* Si–N bond cleavage in Si(NH2)(OH)2-NH2 (silicon nitride cluster model) via acid hydrolysis with aqueous H3O⁺, 1 M etchant, 3 more waters treated explicitly, associative channel: LC-ωPBE-D3(BJ)/SMD//B3LYP-D4 (remark: this method missed its lab check; in ωB97M-V/SMD it lies below a neighboring minimum, so is no barrier from that side) Gibbs energy of the second transition state relative to the separated reactants (H transfer, 25 °C) -9.0 kJ/mol, Gibbs energy of the third transition state relative to the separated reactants (2 H transfers, 25 °C) -8.7 kJ/mol
* dissociation of SiCl3OC(CH3)(CHC(CH3)(O))* into acac* and SiCl3* on Ru/Si-terminated RuSi(110) (CsCl structure), acac: acetylacetonate: rev-vdW-DF2 (remark: DFT didn't follow the whole path) O-Si distance in the transition state (breaking bond) 1.71 Å, magnitude of the transition state's imaginary frequency (rigid slab) 117 cm-1, net Bader charge on the adsorbate in the transition state -1.31 e, zero-point correction to the forward barrier -0.05 eV
* bare (0001) face of ruthenium, bis(ethylcyclopentadienyl)ruthenium adsorbed on a full inhibitor layer of acetic acid (bound by AcOH → C2H3O2* + ½ H2; 7.6 per nm²), A = 1.57 nm², P = 10 Pa: transition-state theory on r2SCAN+rVV10 (remark: not checked against measurements; with estimated vibrations) log10 of the equilibrium fractional coverage by the intact molecule, ignoring reactions (250 °C) -10.1
* amorphous Ga-Zn oxide (Ga:Zn = 5:1), Ga atom (neighbours O at 1.78, 1.85, 1.85 and 1.88 Å; nearest metal Zn at 2.99 Å; 3.89 Å from the defect) at an O vacancy (charge +1; the missing O was bonded to 3 Ga; nearest metals Ga at 1.6 Å, Ga at 2.0 Å, Ga at 2.1 Å, Zn at 3.1 Å and Ga at 3.1 Å): r²SCAN (remark: a learned potential made the glass; this form is never the stable one in HSE06) net s spin on the atom (in its PAW sphere) 0.003 electrons, net p spin on the atom (in its PAW sphere) 0.002 electrons, net d spin on the atom (in its PAW sphere) 0.001 electrons
* the gas-phase ion-pair formation e⁻ + BH2(vinyl) → BH(vinyl)⁺ + H⁻ + e⁻: B2GP-PLYP-D3(BJ)//ωB97X-D3(BJ) (remark: not checked against measurements) thermochemical threshold energy at 0 K 10.73 eV
* solid Cu2(iPr-amd)2, molecular crystal, space group C2/c, Z = 4 in the primitive cell: rev-vdW-DF2 (remark: this method missed its lab check on differences between like compounds; melting and decomposition are ignored; this method overstates metal-organics' vapor pressures, on average over tenfold; a very soft mode may overstate the entropy and pressure; this functional's sublimation energies depend on the pseudopotentials) log10 of the vapor pressure in Pa (25 °C) -6.6, log10 of the vapor pressure in Pa (150 °C) 0.6, log10 of the vapor pressure in Pa (200 °C) 2.4, log10 of the vapor pressure in Pa (250 °C) 3.8, sublimation temperature at a vapor pressure of 1 Torr 465 K
* gaseous ReI, name: rhenium monoiodide: CCSD(T)//ωB97X-D3(BJ) (remark: not checked against measurements; probably a little low, as the bonds to iodine come out too short) anion vertical detachment energy 1.97 eV
* step in which adsorbed Mo(CH2CHCHCH2)2 and adsorbed O react to give adsorbed Mo(CH2CHCHCH2) and adsorbed CH2CHCH(CH2)O on Mo(110): rev-vdW-DF2 (remark: a lower path, on which other bonds change too, may exist; the barrier may be too low, as DFT didn't follow the whole path; the barrier may be far too high, as the path may not begin at the reactant's lowest pose) Mo-C distance in the transition state (breaking bond) 4.27 Å, C-O distance in the transition state (forming bond) 1.65 Å, magnitude of the transition state's imaginary frequency (rigid slab) 237 cm-1, net Bader charge on the adsorbate in the transition state -2.21 e, zero-point correction to the forward barrier 0.04 eV
* the reaction Ti(CH3CH(CH3)O)4(g) + Si2H6(g) → TiSi2(s) + 4 CH3C(CH3)O(g) + 5 H2(g): r2SCAN+rVV10//rev-vdW-DF2 (remark: this method missed its lab check, putting depositions too far uphill) electronic reaction energy 5.69 eV, reaction free energy with each gas at 1 bar (200 °C) 0.25 eV, reaction free energy with each gas at 1 bar (300 °C) -0.72 eV, reaction free energy with each gas at 1 bar (400 °C) -1.69 eV
* amorphous In-Ga-Zn oxide (In:Ga:Zn = 1:1:4), O atom (bonded to 1 Ga and 3 Zn; 2.84 Å from the defect) at an O vacancy (charge 0; the missing O was bonded to 1 In and 3 Zn; nearest metals Zn at 1.5 Å, Zn at 1.7 Å, Zn at 1.8 Å, In at 2.3 Å and Zn at 3.3 Å): HSE06 on r2SCAN geometries (remark: such values missed their lab check; a learned potential made the glass) quadrupole coupling C_Q of ¹⁷O -2.85 MHz
* gaseous AlCl(OiPr)⁻, singlet, anion of: chloro(isopropoxo)aluminium: ωB97X-D3(BJ) zero-point energy 2.699 eV
* [AuCl2]⁻ dissolved in water, linear, spin multiplicity 1: ωB97M-V/SMD//B3LYP-D4 with no outer waters HOMO energy -9.172 eV, LUMO energy (may be a diffuse state) 0.998 eV, continuum solvation energy -196.0 kJ/mol, dipole moment (about the center of mass) 0.02 D
* aqueous reaction of HF with the Si model cluster SiH3-SiH3 that cleaves its Si–Si bond, 1 M etchant, 3 more waters treated explicitly, associative channel: LC-ωPBE-D3(BJ)/SMD//B3LYP-D4 (remark: this method missed its lab check) Gibbs energy of the reactant complex relative to the separated reactants (25 °C) 28.4 kJ/mol, Gibbs energy of the intermediate relative to the separated reactants (adduct, 25 °C) 87.1 kJ/mol, Gibbs energy of the second transition state relative to the separated reactants (Si-Si breaks and 2 H transfers, 25 °C) 120.4 kJ/mol, Gibbs energy of the product complex relative to the separated reactants (25 °C) -50.8 kJ/mol
* amorphous InGaZnO4 (cooled at 270 K/ps), Zn atom (bonded to 4 O; 2.61 Å from the defect) at interstitial H (charge +1; as a hydroxyl; nearest metals Zn at 2.6 Å, Zn at 2.6 Å, Zn at 2.7 Å, In at 2.9 Å and Ga at 3.1 Å): r²SCAN (remark: not checked against measurements; a learned potential made the glass; without the cell's charged background, about 0.2 eV higher per unit of positive charge; with the core hole its sign may differ) initial-state Zn 1s binding-energy shift (relative to its element's mean in the defect-free film) 0.10 eV, initial-state Zn 1s binding-energy shift (relative to the same atom without the defect) 0.29 eV
* zinc-blende cadmium(II) sulfide (F-43m), P_S: r²SCAN distance from the P atom to its nearest neighbour, S (charge +2) 2.11 Å, displacement of the P atom from the lattice site (charge +2) 1.10 Å, distance from the P atom to its nearest neighbour, S (charge +1) 2.21 Å, displacement of the P atom from the lattice site (charge +1) 0.71 Å, distance from the P atom to its nearest neighbour, Cd (charge 0) 2.49 Å, displacement of the P atom from the lattice site (charge 0) 0.05 Å
* a free-standing (010) film of 8 cation layers cut from polar orthorhombic (Pca21) ZrO2, polar axis c, with 2 H2O taken up on each face per 27 Å² cell: LDA on r2SCAN+rVV10 geometries (remark: not checked against measurements) energy relative to the bulk monoclinic (P21/c) phase and free H2O at 0 K -54.0 meV per cation, energy of the crystal that it was cut from relative to the bulk monoclinic (P21/c) phase 40.1 meV per cation
* solid Ti(C5H5)(NMe2)2Cl, molecular crystal, space group P21/c, Z = 4 in the primitive cell: r2SCAN+rVV10//rev-vdW-DF2 (remark: the same calculation in rev-vdW-DF2 missed its lab check on differences between like compounds; melting and decomposition are ignored) log10 of the vapor pressure in Pa (25 °C) -1.0, log10 of the vapor pressure in Pa (75 °C) 1.4, log10 of the vapor pressure in Pa (125 °C) 3.2, sublimation temperature at a vapor pressure of 1 Torr 366 K
* NH on Se's site in free-standing monolayer 1T-PtSe2: HSE06 (remark: such sites, shapes and spins missed their lab check) net spin moment (charge 0) 0.0 μB
* intermetallic AuIn2 (Fm-3m), no grain boundaries, completely diffuse surface scattering, orientation average: PBEsol + a Boltzmann size-effect model (remark: not checked against measurements; its bulk resistivity comes from a calculation that missed its lab check) thin-film resistivity at 295 K (5 nm thick) 18.0 μΩ cm, thin-film resistivity at 295 K (10 nm thick) 13.1 μΩ cm, thin-film resistivity at 295 K (20 nm thick) 10.3 μΩ cm, thin-film resistivity at 295 K (50 nm thick) 8.59 μΩ cm
* the hcp Ru(0001) / B32 LiAl(110) junction, listed from the bottom up, matched at 14:3 surface cells, strained by up to 2.2%, each crystal's close-packed rows turned from the last one's by 4°: GGA-PBEsol (remark: the same calculation in r2SCAN missed its lab check; an idealized interface; a lower structure may exist) work of adhesion (between the lower Ru and the upper LiAl) 3.50 J/m²
* gas-phase reaction between InF3 and CH3 yielding InF2 and CH3F by abstraction: ωB97X-D3(BJ) reaction entropy at 298 K and 1 bar 9.3 J/(mol K), zero-point contribution to the reaction enthalpy 19.6 kJ/mol
* 3-layer stack of BN in Ab Bc Ca stacking, stacking listed bottom to top, anions in uppercase: rev-vdW-DF2 (remark: not checked against measurements) mean electrostatic potential at layer 2's atoms minus layer 1's (from the bottom) 161.0 mV, mean electrostatic potential at layer 3's atoms minus layer 2's (from the bottom) 109.3 mV
* amorphous In-Ga-Zn oxide (In:Ga:Zn = 1:3:2), O atom (neighbours Ga at 1.84 Å (which has 4 O), In at 2.12 Å (5 O), In at 2.30 Å (5 O); 2.86 Å from the defect) at an O vacancy (charge +1; the missing O was bonded to 2 In, 1 Ga and 1 Zn; nearest metals In at 1.7 Å, Ga at 1.8 Å, Zn at 2.6 Å, In at 2.6 Å and Ga at 3.7 Å): LAK on r2SCAN geometries (remark: not checked against measurements; a learned potential made the glass; this form is never the stable one in HSE06) isotropic ¹⁷O hyperfine coupling -37.1 MHz, principal ¹⁷O hyperfine value (smallest in size) -26.3 MHz, principal ¹⁷O hyperfine value (middle in size) -26.9 MHz, principal ¹⁷O hyperfine value (largest in size) -58.2 MHz
* 5-cation-layer free-standing (001) slab of α-PbO2-structured SnO2 (Pbcn), hkl relative to a 4.7 Å × 5.7 Å × 5.2 Å cell, unpassivated: one-shot HSE06 on r2SCAN+rVV10 orbitals and geometries (remark: not checked against measurements) surface energy (mean of both faces) 1.6 J/m², energy relative to the bulk rutile (P42/mnm) phase 587.6 meV per cation, energy of the crystal that it was cut from relative to the bulk rutile (P42/mnm) phase 59.5 meV per cation